Computed values

With PBEsol, we obtain for a substitutional C impurity at the N site (site 2 of 4) in ordered Ga1.25Al0.75NP [R3m, no. 160] (1 in 12) (remark: doubtful) a net spin moment of the cell of 0.359 μB and a largest spin moment on one atom of 0.055 μB.

Calculations on a substitutional P impurity at the S site in MoSTe [Pnma, no. 62] (1 in 8) with r2SCAN+D3(BJ) (remark: doubtful: the moment doesn't fit the electron count, so bands are partly filled on this k-mesh) yield a net spin moment of the cell of 0.778 μB and a largest spin moment on one atom of 0.182 μB.

With r2SCAN, we obtain for Sc substituting for Ti in Hf2TiSiC4 [P3m1] (1 in 4) (remark: doubtful: the moment doesn't fit the electron count, so bands are partly filled on this k-mesh) a net spin moment of the cell of 0.875 μB and a largest spin moment on one atom of 0.101 μB.

Calculations on the neutral F vacancy (site 2 of 3) in cesium trifluorostannate [Pnma, no. 62] (40-atom cell) with r2SCAN+D3(BJ)-ATM yield a net spin moment of the cell of 1 μB and a largest spin moment on one atom of 0.102 μB.

With r2SCAN+rVV10, we obtain for a substitutional Ru impurity at the Mo site in copper(II) molybdate-III (1 in 4) (remark: not the ground state; doubtful: the run may have ended in a false, metastable or unconverged electronic or spin state) a net spin moment of the cell of 5.926 μB and a largest spin moment on one atom of 0.937 μB.

Calculations on the neutral Sr vacancy in BaSrSi [F-43m, no. 216] (24-atom cell) with r2SCAN yield a net spin moment of the cell of 2 μB and a largest spin moment on one atom of 0.277 μB.

With r2SCAN, we obtain for a neutral interstitial O atom in Rb3BiF6 [R3, no. 146] (30-atom cell) a net spin moment of the cell of 2 μB and a largest spin moment on one atom of 1.154 μB.

With rVV10, we obtain for a substitutional Cr impurity at the Hg site in cinnabar (mercuric sulfide) (1 in 12) a net spin moment of the cell of 3.93 μB and a largest spin moment on one atom of 3.274 μB.